Calculated properties

With hybrid DFT (HSE06), we obtain for Pt4AsP6N (P1) an alloy formation enthalpy from the P21 parent compounds Pt2P3N and Pt2AsP3 of 46.12 meV atom⁻¹.